crystal; symmetry; system; theory; result
Ti2N (dititanium nitride); #136; Ga interstitial migration; DFT (r2SCAN); "magnetic moment of Ga in the lowest-energy state 0 μ_B; defect-induced volume change upon relaxation, lowest-energy state 13.3 Å³; shortest Ga-Ti distance in the lowest-energy state 2.30 Å; shortest Ga-N distance in the lowest-energy state 2.68 Å"
V2AlC (vanadium aluminum carbide); #194; vacancy-assisted Ga migration, substitutional on the Al site, paired with V_Al; DFT (r2SCAN); "magnetic moment of Ga in the lowest-energy state 0 μ_B; defect-induced volume change upon relaxation, lowest-energy state -1.5 Å³; shortest Ga-V distance in the lowest-energy state 2.67 Å; shortest Ga-Al distance in the lowest-energy state 2.80 Å"